Simulation summary

* ordered Hf0.125Zr0.875N (Fm-3m), neutral Vac_N center, N-rich: r2SCAN formation energy E_f 3.49 eV
* Sc6La17SbO36 (P1), (-111) face: r2SCAN γ_surf 1.03 J/m^2
* InAlN2 (Pmc21): r2SCAN formation enthalpy -0.83 eV/atom
* PrNi2Ga3 (Cmcm): r2SCAN theoretical density 7.88 g/cm3, formation energy with respect to competing phases -15 meV atom⁻¹, DOS(E_F) 0.48 per eV per atom
* Ruddlesden–Popper Al2Nd2SrO7: HSE06 (remark: 4f levels left out) calculated minimum vertical gap between the valence and conduction bands 5.18 eV
* InMg3N (Pm-3m), (310) face: r2SCAN γ_surf 0.96 J/m^2
* Al19Ir6 (C2/m): r2SCAN formation enthalpy -0.68 eV/atom
* CuAu-I ordered In0.5Ga0.5As (P-4m2): a search for surface states (r2SCAN) (remark: may differ on a face or cut of like energy) calculated in-gap extent of unoccupied surface states below the bulk CBM 0.00 eV, calculated extension of filled surface states into the gap from the valence band edge 0.00 eV, calculated total extent of surface states into the band gap 0.00 eV